* Cl6 K1 Na1 Pu1 (Cm, No. 8): HSE06 (remark: doubtful: it includes the strain energy of another functional's geometry) ΔH_mix relative to K₂PuCl₆ (C2/m) and Na₂PuCl₆ (C2/m) 10.85 meV atom⁻¹